* (001)-oriented scheelite-type NaO₄I surface, 11.7 Å thick: DFT-r2SCAN VBM depth below vacuum 8.7 eV
* (100)-oriented CdHgZnTe₃ surface (space group Imm2), 9.0 Å thick: DFT-PBEsol VBM depth below vacuum 5.1 eV
* (112̄0)-oriented LuYO₃ surface (space group P3m1), 7.2 Å thick: HSE06@PBE VBM depth below vacuum 5.8 eV
* (110)-oriented tetragonal LaVO₄ surface (space group I4₁/amd), 10.5 Å thick: DFT-HSE06 VBM depth below vacuum 8.2 eV
* (112̄0)-oriented CaSrF₄ surface (space group R3̄m), 7.9 Å thick: PBE+D3(BJ) VBM depth below vacuum 6.3 eV
* zinc-blende GaN (space group F-43m), (110) surface, 11.1 Å film: DFT-PBE VBM depth below vacuum 5.7 eV; vs measured: GaN (P63mc): ionisation energy 7.5 eV (p-type; sum of electron affinity and band gap)
* (001)-oriented YNbO₄ surface (space group P2/c), 10.5 Å thick: DFT-PBE VBM depth below vacuum 6.9 eV
* WMoS₄ (space group Cm), sheet, 1 monolayer: LAK VBM depth below vacuum 6.0 eV
* (0001)-oriented hexagonal LaCl₃ surface, 6.6 Å thick: DFT-PBE VBM depth below vacuum 6.9 eV
* (100)-oriented trirutile MgTa₂O₆ surface, 7.1 Å thick: HSE06@PBE VBM depth below vacuum 9.2 eV
* SbGaSe2Te (space group R3m), sheet, 1 layer: PBEsol+D3(BJ) (remark: doubtful) VBM depth below vacuum 4.5 eV
* greenockite (CdS), (101̄0)-oriented surface, 14.3 Å thick: DFT-PBEsol VBM depth below vacuum 5.9 eV; vs measured: CdS (P63mc): ionisation energy 7.21 eV
* (112̄0)-oriented Al₂PAs surface (space group P3m1), 7.9 Å thick: HSE06@PBE VBM depth below vacuum 6.1 eV
* (100)-oriented HfTiO₄ surface (space group C2/m), 12.1 Å thick: DFT-r2SCAN VBM depth below vacuum 7.5 eV
* (100)-oriented In₂AlAs₃ surface (space group I4̄m2), 10.5 Å thick: DFT-PBEsol VBM depth below vacuum 5.0 eV
* HfTiGe2Te8 (space group Cm), sheet, 1 layer: rVV10 VBM depth below vacuum 4.8 eV
* (112̄0)-oriented ZnSiN₂ surface (space group R3̄m), 8.5 Å thick: revPBE+D3(BJ) VBM depth below vacuum 5.0 eV
* (101̄0)-oriented wurtzite BP surface, 13.8 Å thick: PBE+D4 VBM depth below vacuum 5.0 eV
* (010)-oriented Hg₂ZnTe₃ surface (space group Imm2), 20.0 Å thick: DFT-PBEsol VBM depth below vacuum 4.9 eV
* HfTiCo2Sb2 (space group R3m), (11-20) surface, 8.4 Å film: DFT-HSE06 VBM depth below vacuum 4.5 eV
* (001)-oriented orthorhombic NaBF₄ surface, 10.3 Å thick: DFT-r2SCAN VBM depth below vacuum 9.8 eV
* (110)-oriented zinc-blende SiGe surface, film thickness: 9.8 Å, termination: H: PBE+D2 VBM depth below vacuum 4.5 eV
* (110)-oriented zinc-blende AlN surface, 6.2 Å thick: LAK VBM depth below vacuum 5.9 eV; vs measured: AlN (P63mc): ionisation energy 9.5 eV (air-exposed epitaxial film, unchanged after sputter and anneal, synchrotron ARUPS)
* FeOCl-type HfNCl, sheet, 1 monolayer: optB88-vdW VBM depth below vacuum 6.7 eV
* (010)-oriented Sb₄Se₃Te₃ surface (space group C2/m), 4.1 Å thick: DFT-PBEsol VBM depth below vacuum 4.9 eV
* (112̄0)-oriented Pb₃SSeTe surface (space group P3m1), 6.6 Å thick: DFT-PBE VBM depth below vacuum 4.6 eV
* BiSbTe₃, sheet: DFT-PBE VBM depth below vacuum 5.2 eV
* (101̄1)-oriented TiO₂ surface (space group P3₁21), 3.9 Å thick: DFT-PBE VBM depth below vacuum 7.4 eV; vs measured: TiO2 (phase not stated): ionisation energy 7.3 eV
* Sb₂O₂BrI (space group P4mm), sheet, thickness of 2 layers: PBE+D3(BJ) (remark: doubtful) VBM depth below vacuum 6.4 eV
* InS (space group P6̄m2), sheet, thickness of 4 layers: PBE+D3(BJ) VBM depth below vacuum 5.9 eV
* Ga₆TeSe₃S₂ (space group Cm), sheet, thickness of 2 layers: HSE06@PBE (remark: doubtful) VBM depth below vacuum 6.2 eV
* rhombohedral Bi₂Se₃ (space group R3̄m), sheet, thickness of 2 layers: RPBE VBM depth below vacuum 5.5 eV